Simulation summary

Compound & Space group & Functional & Lowest optical-branch frequency at the BZ center (negative for an imaginary mode) [cm⁻¹] \\
\hline
orthorhombic Ag2 S3 Ti1 & Cmc2$_{1}$ & PET-OMat-S (machine-learned potential) & 27.24 \\
orthorhombic Ag2 Hg1 S2 Si1 Te2 & Aem2 & PET-OMat-S (machine-learned potential) & 12.49 \\
rhombohedral Ga1 N2 Y1 & R$\bar{3}$m & SevenNet-0 (machine-learned potential) & 64.89 \\
orthorhombic Co4 Pt3 & Imm2 & PET-OMat-S (machine-learned potential) & 61.03 \\
orthorhombic Al1 C1 La1 & Cmcm & DFT (PBEsol) & 104.2 \\
monoclinic Au1 Cs2 Cu1 Te2 & C2/m & PET-OMat-S+D3(BJ) (machine-learned potential) & 15.70 \\
Hf2VB6 & P6/mmm & PET-MAD-S 1.6 (machine-learned potential) & 184.1 \\
Li2Cd2PSb & R3m & DFT (r2SCAN) & 49.99 \\
Tl3AsS3 & R3m & DFT (PBEsol) & 23.88 \\
rhombohedral Cu1 Nb1 O3 & R$\bar{3}$ & MACE-MPA-0 (machine-learned potential) & 70.66 \\
rhombohedral S8 Zr5 & R$\bar{3}$m & MACE-MPA-0 (machine-learned potential) & 37.43 \\
tetragonal Bi1 Sb1 Sc2 Ti2 & I4mm & hybrid DFT (HSE06) & 81.50 \\